First-principles data

Formula, Symmetry, System, Functional, Result
AlN2O6P3, "C2, no. 5", -, r2SCAN+rVV10, density 2.69 g/cm³; energy above competing phases 29 meV/atom; cohesive energy 5.51 eV/atom
GeMoSe5, P1, no spin, r2SCAN+rVV10, density 5.02 g/cm³; cohesive energy 3.80 eV/atom